Computed values

| Formula | Symmetry | System | Theory | Result |
|---|---|---|---|---|
| AgAuRe2O8 | I-4 | - | DFT (PBEsol) | E_f -1.1 eV per atom |
| ZrWTi2C4 | R-3m | +3% biaxial strain parallel to (0001) | DFT (PBEsol) | atomic volume 11 Å³/atom |